| Crystal | Symmetry | Case | Functional | Remark | Result |
|---|---|---|---|---|---|
| AlGa4P2As3 | Imm2 | +1.2% isotropic strain within the (010) plane | DFT-r2SCAN | doubtful | conduction-band effective mass 0.10 m0 |
| La3MgN | Pmmm | -3% isotropic strain within the (010) plane | v2-sregTM | - | density of states within about 0.2 eV of the Fermi energy 1.022 states/eV per atom |
| BaAuSn3 | I4mm | - | MVS | - | density of states within about 0.2 eV of the Fermi energy 0.213 states/eV per atom |
| Nb6ZrC2N5 | Imm2 | - | DFT-r2SCAN | - | density of states within about 0.4 eV of the Fermi energy 0.410 states/eV per atom |
| LiPd8 | I4/mmm | constrained to the Pd8Cu lattice | MACE-MPA-0 (machine-learned potential) | - | arithmetic mean of the Voigt and Reuss shear moduli 44.04 GPa; Hill Young's modulus EH 118.3 GPa; second-order elastic constant C11 204.5 GPa; second-order elastic constant C12 64.18 GPa; second-order elastic constant C13 109.8 GPa; second-order elastic constant C33 151.3 GPa |
| Co7Ru | P-6m2 | - | DFT-PBEsol | - | E_f 0.07 eV/atom |
| PdCr2Te6 | P-31m | pressurized to 4 GPa | PBEsol+SOC | - | magnetic moment per atom 0.55 Bohr magnetons per atom |
| CoBaSe2O8 | R-3 | 120° spiral spin structure | DFT-PBEsol | - | average nearest-neighbor distance 1.805 angstrom |
| RhReHf2 | P4/mmm | constrained to the Hf2MnRh lattice | DFT-PBEsol | - | Debye characteristic temperature from elastic data 339.9 K |
| LTO CuLa2O4 | - | strained +1.5% in shear between [001] and [100] | PBEsol+DMFT | - | maximum PM-phase persistent d-shell moment 0.794 μ_B; largest instantaneous d-shell magnetic moment 0.919 μ_B |
| IrBaF6 | R-3m | +3% uniaxial strain parallel to [11-20] | DFT (LDA) | - | magnetic moment per atom 0.12 Bohr magnetons per atom |
| PbHg2Se2Te | P3m1 | - | PET-OMAD-S (machine-learned potential) | - | V/N 25.9 Å³ per atom |
| ScKTe2 | R-3m | - | PET-OMat-S (machine-learned potential) | - | wavenumber of the lowest-lying optical phonon at the Brillouin zone centre (negative if imaginary) 85.45 cm^-1 |
| Pd4FeMn3 | P4/mmm | - | DFT-PBEsol | not the ground state | wavenumber of the lowest-lying optical phonon at the Brillouin zone centre (negative if imaginary) 70.10 cm^-1 |
| Cd6TeS5 | P31m | - | DFT-r2SCAN | - | arithmetic mean of the Voigt and Reuss shear moduli 16.22 GPa; Hill Young's modulus EH 44.41 GPa; second-order elastic constant C11 79.25 GPa; second-order elastic constant C12 47.91 GPa; second-order elastic constant C13 41.46 GPa |
| Pt9MnHf2 | P4/mmm | magnetic ordering: ferromagnetic | DFT-r2SCAN | doubtful: it includes the strain energy of another functional's geometry | E_f -0.96 eV/atom |